DFT results

TiNbBe4 [F-43m] was studied in r2SCAN meta-GGA, where its D$_{calc}$ equals 4.32 g/cm3, its energy relative to competing phases equals 30 meV atom⁻¹, its cohesive energy of the solid equals 4.60 eV/atom and its DOS(E$_{F}$) equals 0.24 per eV per atom. Cu$_{2}$S$_{3}$Si [#44] was studied in r2SCAN meta-GGA, where its shear modulus G equals 38 GPa and its Young modulus equals 101 GPa. CsTe$_{3}$TmZn [#63] was studied in r²SCAN+rVV10 (remark: 4f moments left out), where its magnetic moment equals 0.00 Bohr magnetons per atom. Ta7WBTe [Cmcm] was studied in r²SCAN+rVV10, where its E$_{form}$ equals -0.25 eV/atom. Within r2SCAN meta-GGA, MoNbO$_{6}$Sr$_{2}$ [#87] is found to have a D$_{calc}$ of 5.89 g/cm3 and a cohesive energy of the solid of 6.19 eV/atom. Within r2SCAN meta-GGA, BRh$_{8}$ [#225] is found to have a D$_{calc}$ of 11.66 g/cm3, an energy relative to competing phases of 89 meV atom⁻¹, a cohesive energy of the solid of 5.54 eV/atom and a DOS(E$_{F}$) of 1.40 per eV per atom. Within DFT (PBE), F$_{2}$La$_{2}$NiO$_{3}$ [#66] is found to have an E$_{form}$ of -2.92 eV/atom. Within DFT (PBE), AlB$_{8}$Lu [#65] is found to have a magnetic moment of 0.00 Bohr magnetons per atom. SrMgP2O7 [P21/c] was studied in r2SCAN meta-GGA, where its E$_{form}$ equals -2.90 eV/atom. Within r²SCAN+rVV10, Ac$_{2}$NiO$_{6}$Pd [#14] is found to have a D$_{calc}$ of 9.46 g/cm3, an energy relative to competing phases of -26 meV atom⁻¹ and a cohesive energy of the solid of 5.83 eV/atom. N$_{5}$Na [#8] was studied in HSE06 hybrid DFT, where its mean atomic volume equals 13.3 Å³/atom. Within r2SCAN meta-GGA, CCaGaSc$_{2}$ [#123] is found to have a magnetic moment of 0.00 Bohr magnetons per atom.